Task: estimate the r2SCAN ΔSCF on r2SCAN+rVV10 geometries result for a Zr atom (in Br3Zr; bonded to 3 Br, and to 3 O of the surface) of the adsorbed product of the step O-H* + ZrBr4 → O-ZrBr3* + HBr on hydroxylated monoclinic ZrO2(-111) surface (4.5 bridging OH/nm²) (adsorbed at an areal density of 0.75/nm²) (remark: its lab check passed, but had no case like this; its calibration, in a metal, may not carry over; the product may have lower forms; less sure for a transition metal in a compound).
Answer: E_B(Zr 3d5/2) (adsorbate-free surface E_vac = 0, calibrated to one experimental line) 186.44 eV